Calculated properties

Formula  Symmetry  System  Method  Remark  Result
C10H8Cl2CuI2N2  P-1  +1.5% uniaxial strain along [100], other dimensions held  r²SCAN-L  -  largest spin moment on one atom 0.538 μB
GeSe  P63/mmc  -1.2% biaxial strain in the (10-10) plane  GGA-PBEsol  -  density of states within about 0.2 eV of the Fermi level 0.247 states/eV per atom; mean Fermi velocity 4.898 10⁵ m/s; energy relative to the unstrained cell 1.992 meV/atom; mean in-plane stress, positive in tension -1.228 GPa
NbNi<sub>12</sub>Sb<sub>2</sub>Zr  I4/mmm, #139  -  GGA-PBEsol  without LO-TO splitting  top optical phonon 255 cm⁻¹
Se<sub>4</sub>TiW  P2/m, #10  lattice parameters set to HfWSe<sub>4</sub> values  HSE06  -  calculated band gap 0.00 eV
Br<sub>2</sub>Cl<sub>4</sub>STl<sub>2</sub>  I4/mmm, #139  lattice parameters set to Tl<sub>2</sub>SeCl<sub>4</sub>Br<sub>2</sub> values  HSE03  -  calculated band gap 2.43 eV
C<sub>8</sub>H<sub>8</sub>N<sub>18</sub>O<sub>8</sub>  P-1, #2  biaxially strained by +2% in the (001) plane, cell otherwise fixed  rVV10  -  calculated band gap 1.53 eV
GeMg<sub>6</sub>O<sub>8</sub>  Fm-3m, #225  -0.8% isotropic strain within the (001) plane  rigid-ion Morse (force field)  -  energy relative to the unstrained cell 1.091 meV/atom; mean in-plane stress, positive in tension -2.194 GPa
Sc3P2Bi  P63/mmc  -4.5% uniaxial strain along [0001]  GGA-PBEsol  -  energy relative to the unstrained cell 13.15 meV/atom; uniaxial stress, positive in tension -4.327 GPa
MgZn3Se4  C2/m  -  HSE06  -  energy of formation -0.75 eV per atom
MoO<sub>8</sub>V<sub>2</sub>  C2, #5  -  HSE06  doubtful: a label or description may not fit the structure that was computed  calculated band gap 1.72 eV
H<sub>2</sub>O<sub>6</sub>P<sub>2</sub>Zr  P-3m1, #164  +1.6% isotropic strain within the (0001) plane  LDA  -  mean electron mass 0.90 electron masses
bcc tantalum  -  shear strain of +3.38% between the [001] and [110] directions  LDA  -  density of states within about 0.2 eV of the Fermi level 1.324 states/eV per atom; mean Fermi velocity 6.146 10⁵ m/s; energy relative to the unstrained cell 5.423 meV/atom; shear stress 2.728 GPa
AlGaK<sub>4</sub>Li<sub>2</sub>P<sub>4</sub>  I222, #23  P = 2 GPa  HSE06  -  mean electron mass 0.69 electron masses
C<sub>26</sub>H<sub>12</sub>Te<sub>8</sub>  P-1, #2  -  rVV10  -  density 3.044 g/cm³; mean distance to the nearest neighbour 1.356 Å; lattice constant a 6.540 Å; lattice constant b 13.49 Å; lattice constant c 17.30 Å; mean distance from the Te site to its 2 nearest neighbours 2.105 Å
Cd<sub>7</sub>STe<sub>6</sub>  I-4m2, #119  -  PBEsol+D3  -  mean electron mass 0.06 electron masses
HfMgTi2As2  I4mm  -  GGA-PBEsol  -  bulk modulus 115 GPa